Simulation summary

Calculations on Al5P3As2 (space group Imm2) with LDA yield a harmonic mean of the directional hole effective masses of 0.328 m₀.
With EV93, we obtain for BaSrAuSb (space group F-43m, cubic) a harmonic mean of the directional hole effective masses of 0.242 m₀.
With PBEsol, we obtain for NaTlIn2Cl4 (space group P2/m, monoclinic) (remark: doubtful) a harmonic mean of the directional hole effective masses of 0.318 m₀.
With r2SCAN, we obtain for Mg2Cd3ZnSe6 (space group P-4m2) a harmonic mean of the directional hole effective masses of 0.392 m₀.
With rev-vdW-DF2, we obtain for NbTe2Br2 (space group P-1) a harmonic mean of the directional hole effective masses of 1.313 m₀, an arithmetic mean of the Voigt and Reuss shear moduli of 14.03 GPa, an isotropic Young's modulus in the Voigt–Reuss–Hill (VRH) scheme of 35.58 GPa and a Poisson's ratio (Hill) of 0.268.
Calculations on ordered CsSi0.5Ge0.5H3 (space group Pm, monoclinic) with PBEsol yield a harmonic mean of the directional hole effective masses of 1.264 m₀, an arithmetic mean of the Voigt and Reuss shear moduli of 5.44 GPa, an isotropic Young's modulus in the Voigt–Reuss–Hill (VRH) scheme of 14.04 GPa, a Poisson's ratio (Hill) of 0.289 and a polycrystalline longitudinal sound velocity of 2.442 km/s.
Calculations on BaSrTiSe4 (space group P2_1/m, monoclinic) with LDA (remark: doubtful) yield a harmonic mean of the directional hole effective masses of 0.687 m₀.
Calculations on ZrW2O8 (space group P-3m1, trigonal) with vdW-DF-cx+U (remark: doubtful) yield a harmonic mean of the directional hole effective masses of 3.370 m₀.